According to LDA, AgTlS2 (I-42d) has a formation energy of -0.22 eV/atom. According to PBEsol, NaSrBi (P-62m) has a formation energy of -0.76 eV/atom. At the r2SCAN+rVV10 level, a sheet of Cr3CoTe8 (C2/m) (1 layer) shows a formation energy of -0.17 eV/atom. According to r2SCAN+SOC, Cd2Hg2ZnS5 (Cm) (remark: doubtful: it includes the strain energy of another functional's geometry) has a formation energy of -0.62 eV/atom. According to MACE-MPA-0 (machine-learned potential), AuCu2Sn (Amm2) has a formation energy of 0.01 eV/atom. In the lab, SnS (Pnma) shows a formation enthalpy of -100 kJ/mol (298 K). According to HSE06, stannous sulfide (I4/m) has a formation energy of -0.37 eV/atom. At the PBEsol level, NiPt3TiSi3 (Cmm2) shows a formation energy of -0.60 eV/atom. At the SevenNet-0 (machine-learned potential) level, a sheet of Hf3Te2 (I4/mmm) (1 layer) (remark: doubtful: it includes the strain energy of another functional's geometry) shows a formation energy of -0.62 eV/atom. According to r2SCAN+D3(BJ)-ATM, an ultrathin sheet of Hf2Ti2VSe10 (C2/m) (1 layer) (remark: doubtful: it includes the strain energy of another functional's geometry) has a formation energy of -1.22 eV/atom. According to r2SCAN+rVV10, an ultrathin sheet of Mo3S2SeTe3 (Cm) (1 layer) has a formation energy of -0.53 eV/atom. According to HSE06, Li2ZnSiSeSTe2 (P1) has a formation energy of -0.81 eV/atom. According to r2SCAN, BaAuGe (P-6m2) has a formation energy of -0.72 eV/atom. At the r2SCAN level, Ba8AgAs5 (I-4) shows a formation energy of -1.24 eV/atom. At the HSE06 level, lutetium disilicate (P21/c) shows a formation energy of -3.36 eV/atom. At the PET-OMAD-S (machine-learned potential) level, Pd4CuAgSn8 (C2/m) shows a formation energy of -0.35 eV/atom. At the MACE-MPA-0 (machine-learned potential) level, cementite-type Cr3C shows a formation energy of -0.11 eV/atom.